AuPd3 in Pmm2 / DFT-PBEsol / calculated bandgap: 0.00 eV
In3Al2As2Bi3 in Imm2, on the lattice of In3Al2As2Sb3 / DFT-HSE06 / calculated bandgap: 0.00 eV
Li4CuNBrCl in Imm2, -1% biaxial strain in the (010) plane / evGW@r²SCAN / calculated bandgap: 2.62 eV
MgVO2 in C2/m, +2% uniaxial strain along [100], other dimensions held / LC-ωPBE / calculated bandgap: 8.45 eV
SrAl2Se4 in Cccm / DFT-HSE06 / calculated bandgap: 4.05 eV
WTaS3Se in P3m1 / r²SCAN+rVV10 / calculated bandgap: 0.00 eV
YInF6 in Fm-3m / DFT (LDA) / calculated bandgap: 6.08 eV
Rb4SSe in P4/mmm / DFT-r2SCAN / calculated bandgap: 2.25 eV
Fr2AgAsCl6 in Fm-3m, +2.4% biaxial strain in the (001) plane / DFT-r2SCAN / calculated bandgap: 1.42 eV
La5YAu4Cd2 in I4mm / DFT-HSE06 / calculated bandgap: 0.00 eV
BeZnSi2Sb3P in P1 / DFT-HSE06 / calculated bandgap: 1.21 eV
NaMgSb in P4/nmm / DFT-HSE06 / calculated bandgap: 1.57 eV
LaPdGa2Si in I4mm / DFT-r2SCAN / calculated bandgap: 0.00 eV
ZrS2 in P63mc, on the lattice of VS2 / HSEsol / calculated bandgap: 0.00 eV; vs expt.: unstrained ZrS2 (phase not stated): band gap 1.7 eV (bulk)
SnGe12Si3 in P3m1 / DFT-HSE06 / calculated bandgap: 0.19 eV
CaMgK2I6 in Pm / r²SCAN+rVV10 / calculated bandgap: 3.45 eV
SrCa4CdS6 in C2/m, on the lattice of SrCa4CdSe6 / DFT-HSE06 / calculated bandgap: 3.14 eV
Mg2SSe in P3m1 / DFT-HSE06 / calculated bandgap: 3.89 eV
CaAu2AgZn2 in P-3m1 / DFT-HSE06 / calculated bandgap: 0.00 eV
scandium sesquiselenide in C2/m / GAM / calculated bandgap: 0.89 eV; vs expt.: Sc2Se3 (Fddd): band gap 2.13 eV
Nb7Ir in I4/mmm, on the lattice of V7Ir / DFT-HSE06 / calculated bandgap: 0.00 eV
NaCuS in P-6m2 / DFT-r2SCAN / calculated bandgap: 0.59 eV
caesium calcium iodide in Cmcm / DFT-PBEsol / calculated bandgap: 3.36 eV
MgScSe2 in P4/mmm / HISS / calculated bandgap: 0.00 eV
InGa5P5Sb in P3m1, -1.2% biaxial strain in the (0001) plane / DFT-HSE06 / calculated bandgap: 0.57 eV
NiAuIn4 in P4/mmm / DFT-PBEsol / calculated bandgap: 0.00 eV
RbLiSnCl6 in P312, +1.6% biaxial strain in the (0001) plane / DFT-HSE06 / calculated bandgap: 4.44 eV
RaAs2O6 in P-31m / DFT-r2SCAN / calculated bandgap: 4.01 eV
Ba2Lu2O5 in Ima2 / DFT-PBEsol / calculated bandgap: 2.24 eV
MnCd3Se4 in P-42m / DFT-HSE06 / calculated bandgap: 1.85 eV
BeLiAgGeS4 in I-4 / GW (G₀W₀@r²SCAN) / calculated bandgap: 2.84 eV
lutetium orthotantalate in P2/c, +2.4% uniaxial strain along [010], other dimensions held / DFT-PBEsol / calculated bandgap: 4.14 eV